First-principles data

SnS₂ (tin disulfide) (P3̄m1), cleavage fracture on (0001) planes, 1T polytype, cleaved between atomic planes 3.03 Å apart, S-terminated on both sides | r2SCAN+rVV10 | P-wave modulus perpendicular to the plane: 27 GPa